| Formula | Space group | Case | Method | Surface energy per unit area [J/m2] |
|---|---|---|---|---|
| La2Ni2Ag intermetallic | Immm | (010) surface, NSP calculation | r2SCAN+rVV10 | 1.17 |
| bismuth gallium tantalum oxide Bi3GaTa12O36 | Cm | (100) surface | r2SCAN | 0.70 |
| LiNb7O12 | P21/c | (100) surface | r2SCAN | 1.36 |
| mercurous azide (HgN3) | P21/c | (110) surface | r2SCAN+rVV10 | 0.27 |
| manganese aluminum oxide spinel (100) | Fd-3m | - | r2SCAN+U | 1.50 |
| TaNb6Ga intermetallic | Pm-3 | (110) surface | r2SCAN | 2.56 |
| hafnium zirconium nitride Hf3ZrN | Cm | (100) surface | r2SCAN | 2.17 |
| ScSbSe3 | P21/m | (001) surface | r2SCAN+D4 | 0.11 |
| Hf6FeGa2 intermetallic | P-62m | (10-10) surface | r2SCAN | 1.86 |
| Th3RuTe2 | Cmcm | (111) surface | r2SCAN+rVV10 | 1.12 |
| Cu3Ga3Te4Se2 (610) | C2 | - | r2SCAN+rVV10 | 0.54 |
| Ag2MgGeTe4 (001) | I-42m | - | r2SCAN | 0.23 |
| zirconium platinum silicide Zr2PtSi2 | C2/m | (112) surface | r2SCAN | 1.86 |
| K2Ni12As7 | P-6 | (12-31) surface, no spin | PBEsol | 0.90 |
| ordered Hg0.0625Zn1.9375OSe (11-1) | C2 | - | r2SCAN | 0.56 |
| Fe3Pd13 intermetallic | P4/mmm | (001) surface | r2SCAN | 1.68 |